Calculated properties

r2SCAN predicts that interstitial O near the interface of amorphous ZrO2 on amorphous Al2O3 (0.9 Å into the amorphous Al2O3 from interface 1, bonded to 2 Al + 1 Zr at charge +2, bonded to 3 Al at charge -2) (remark: one site in one model; the defect moves or rebonds away from this site; the same calculation in HSE06 missed its lab check) has a +2/0 CTL referenced to the VBM of amorphous ZrO2 of 0.46 eV.
r2SCAN gives V_O near the a-ZrO2/a-SiO2 interface (interface 2, depth 5.6 Å into a-SiO2, 2 silicon neighbors) (remark: one site in one model; a metastable level in HSE06; includes a wider rearrangement of the stack; the same calculation in HSE06 missed its lab check) a +1/0 CTL referenced to the VBM of amorphous ZrO2 of 1.53 eV.